| Formula | Space group | System | Functional | Remark | Result |
|---|---|---|---|---|---|
| ordered LiTa0.5Nb0.5S3 | Pmc2_1, orthorhombic | point defect W_Ta, substitution level 1/4 | DFT (PBE) | doubtful | total spin moment per cell 0.109 μ_B; maximum local spin moment 0.034 μ_B |
| LiNiP | P4/nmm, tetragonal | (1 0 0) surface, film thickness 5.6 Å | DFT (PBE) | - | average nearest-neighbor distance 2.317 angstrom; slab thickness d between the centres of the outermost atoms 3.970 angstrom; smallest interatomic separation 2.132 angstrom |
| lautite (AsCuS) | Pnma, orthorhombic | point defect Si_As, substitution level 1/8 | PET-MAD-S 1.6 (machine-learned potential) | - | energy of substitution -0.20 eV |
| wurtzite gallium antimonide | P6_3mc, hexagonal | (11-20) surface, film thickness 8.6 Å | PET-OMat-S (machine-learned potential) | - | surface energy γ 0.40 J/m^2 |
| GeN4Si2 | Pm, monoclinic | point defect Ga_Ge (site 1 of 2), substitution level 1/4 | r2SCAN meta-GGA | - | unit cell dimension a 7.770 angstrom; b 2.966 angstrom; c 7.773 angstrom; ⟨d⟩ from the doped site to its 4 NNs 1.859 angstrom; relative change in volume per atom 0.903 % |
| AgCuS | Cmcm | (010) surface, 13.4 Å film | LAK | - | CBM depth below vacuum 4.25 eV |
| antimony telluride | R-3m, rhombohedral | sheet, layer count 1 | PBE+D3(BJ) | - | CBM depth below vacuum 4.13 eV |
| ordered Ga0.5In1.5O3 | R3, rhombohedral | - | HSE06@PBE | - | calculated E_gap 2.90 eV |
| ZrTiGe2Si2 | C2 | As substituting for Si (14-fold site), 1 in 12 | DFT (PBE) | - | density of states within about 0.4 eV of the Fermi energy 0.329 states/eV per atom |
| PtSSe2SnTe | - | sheet | r2SCAN meta-GGA | - | calculated E_gap 1.16 eV |
| LuNbO4 | I41/amd | (110) surface, 7.6 Å film | HSE06@PBE | - | ionization potential 8.71 eV |
| cobalt monoboride | - | (010) film, about 11 Å thick, with aluminum in place of the outermost boron | RPBE | - | density of states within about 0.2 eV of the Fermi energy 0.639 states/eV per atom; spin polarization P close to the Fermi level -14.65 %; maximum local spin moment 0.567 μ_B |